Calculated properties

| compound | space group | method | result |
|---|---|---|---|
| yttrium tantalate | P2_1/c, monoclinic | r²SCAN | mean Bader basin volume (Y) 12.6 Å³; mean Bader basin volume (Ta) 9.1 Å³; mean Bader basin volume (O) 14.2 Å³ |
| BiInS3 | Ama2, orthorhombic | r2SCAN+rVV10 | mean Bader basin volume (Bi) 21.6 Å³; mean Bader basin volume (In) 16.7 Å³; mean Bader basin volume (S) 29.1 Å³ |
| MoFeSi | F-43m | r²SCAN | mean Bader basin volume (Mo) 14.4 Å³; mean Bader basin volume (Fe) 12.6 Å³; mean Bader basin volume (Si) 14.7 Å³ |
| YMgCu | C2/m | r²SCAN | mean Bader basin volume (Y) 18.9 Å³; mean Bader basin volume (Mg) 13.2 Å³; mean Bader basin volume (Cu) 32.3 Å³ |
| PrBe13 | Fm-3c, cubic | r²SCAN | mean Bader basin volume (Pr) 18.9 Å³; mean Bader basin volume (Be) 9.2 Å³ |
| Zr4TaFe5 | P4/mmm, tetragonal | r²SCAN | mean Bader basin volume (Zr) 14.2 Å³; mean Bader basin volume (Ta) 15.4 Å³; mean Bader basin volume (Fe) 17.0 Å³ |
| MoCrNiRh | Pmmm, orthorhombic | r²SCAN | mean Bader basin volume (Mo) 14.0 Å³; mean Bader basin volume (Cr) 10.2 Å³; mean Bader basin volume (Ni) 12.0 Å³; mean Bader basin volume (Rh) 16.1 Å³ |
| C22H28I2N4O2PtS2 | P-1 | r2SCAN+rVV10 | mean Bader basin volume (N) 13.0 Å³; mean Bader basin volume (H) 6.2 Å³; mean Bader basin volume (Pt) 23.9 Å³; mean Bader basin volume (C) 9.6 Å³; mean Bader basin volume (O) 18.0 Å³; mean Bader basin volume (S) 26.9 Å³ |
| C12H24N3O12Sm | R3 | r2SCAN+rVV10 | mean Bader basin volume (N) 13.1 Å³; mean Bader basin volume (H) 4.5 Å³; mean Bader basin volume (Sm) 14.6 Å³; mean Bader basin volume (C) 7.0 Å³; mean Bader basin volume (O) 16.0 Å³ |
| Mg4PdBi | C2/c, monoclinic | r²SCAN | mean Bader basin volume (Mg) 9.6 Å³; mean Bader basin volume (Pd) 42.0 Å³; mean Bader basin volume (Bi) 57.3 Å³ |
| CaAg2Zn3 | P6/mmm, hexagonal | r²SCAN | mean Bader basin volume (Ca) 14.4 Å³; mean Bader basin volume (Ag) 21.1 Å³; mean Bader basin volume (Zn) 18.0 Å³ |
| Ca11Si4O18S | I4/mmm, tetragonal | r²SCAN | mean Bader basin volume (Ca) 12.3 Å³; mean Bader basin volume (Si) 2.8 Å³; mean Bader basin volume (O) 16.5 Å³; mean Bader basin volume (S) 35.8 Å³ |
| Sr5Ge2P6 | Pbam, orthorhombic | r2SCAN+rVV10 | mean Bader basin volume (Sr) 19.1 Å³; mean Bader basin volume (Ge) 17.9 Å³; mean Bader basin volume (P) 32.9 Å³ |
| Pt2Ge3 | R-3c, rhombohedral | r²SCAN | mean Bader basin volume (Pt) 21.7 Å³; mean Bader basin volume (Ge) 16.9 Å³ |
| KNd2CuS4 | Cmcm | r²SCAN | mean Bader basin volume (K) 21.0 Å³; mean Bader basin volume (Nd) 19.0 Å³; mean Bader basin volume (Cu) 14.1 Å³; mean Bader basin volume (S) 31.1 Å³ |
| CuPSe3 | C2/m, monoclinic | r2SCAN+rVV10 | mean Bader basin volume (Cu) 12.6 Å³; mean Bader basin volume (P) 14.7 Å³; mean Bader basin volume (Se) 28.3 Å³ |
| MgHf6Zr | Amm2, orthorhombic | r²SCAN | mean Bader basin volume (Mg) 6.5 Å³; mean Bader basin volume (Hf) 25.1 Å³; mean Bader basin volume (Zr) 21.6 Å³ |
| Sr2RhIr3Sn4 | P-4m2, tetragonal | r²SCAN | mean Bader basin volume (Sr) 18.5 Å³; mean Bader basin volume (Rh) 22.0 Å³; mean Bader basin volume (Ir) 27.2 Å³; mean Bader basin volume (Sn) 20.5 Å³ |
| Ba5Mg4In4 | I4/m | r²SCAN | mean Bader basin volume (Ba) 35.9 Å³; mean Bader basin volume (Mg) 14.1 Å³; mean Bader basin volume (In) 56.4 Å³ |
| Ce2InS5 | Pbam, orthorhombic | r²SCAN | mean Bader basin volume (Ce) 18.7 Å³; mean Bader basin volume (In) 14.9 Å³; mean Bader basin volume (S) 24.5 Å³ |
| EuGa2Se2S2 | Cccm, orthorhombic | r2SCAN+rVV10 | mean Bader basin volume (Eu) 21.0 Å³; mean Bader basin volume (Ga) 12.8 Å³; mean Bader basin volume (Se) 32.0 Å³; mean Bader basin volume (S) 29.1 Å³ |
| cobalt dioxide | Pnma, orthorhombic | r2SCAN+U | mean Bader basin volume (Co) 6.7 Å³; mean Bader basin volume (O) 11.0 Å³ |
| TiCu9In2 | R-3m, rhombohedral | r²SCAN | mean Bader basin volume (Ti) 12.3 Å³; mean Bader basin volume (Cu) 13.1 Å³; mean Bader basin volume (In) 17.9 Å³ |
| RbK2H3 | Immm, orthorhombic | r²SCAN | mean Bader basin volume (Rb) 31.3 Å³; mean Bader basin volume (K) 24.6 Å³; mean Bader basin volume (H) 21.4 Å³ |